Calculated properties

formula  space group  case  method  result
Cu2HgO4  I41/a  -  r2SCAN+U  crystal density 8.38 g/cm3; energy relative to competing phases 63 meV per atom
Mg2HgTe3  Cc  -  r²SCAN  electronic contribution to the dielectric constant from r2SCAN 6.61
CdCuAgSiSe4  Pc  neutral copper monovacancy (V_Cu), Cu-rich conditions  r²SCAN  formation energy E_f 0.18 eV
TaW3  Immm  interstitial Ni  r²SCAN  binding energy of a single interstitial Ni atom -6.10 eV; V(host + one Ni atom) − V(host) 19.0 Å^3; ΔM_tot of the cell on adding one Ni atom 0.00 μB
GaNi3Nb2  P63/mmc  -  r²SCAN  crystal density 8.96 g/cm3; energy relative to competing phases 23 meV per atom; cohesion energy 5.28 eV atom⁻¹; D(EF) 0.90 per eV per atom
Sn4AlPt15  P4/mmm  -  r²SCAN  compression modulus 226 GPa
Ti18Si36As  Cm  without spin polarization  r²SCAN  volume 14.4 Å^3/atom
AlZr4N3  P63/mmc  interstitial Ag  r²SCAN  binding energy of a single interstitial Ag atom -0.46 eV; V(host + one Ag atom) − V(host) 10.9 Å^3; ΔM_tot of the cell on adding one Ag atom 0.00 μB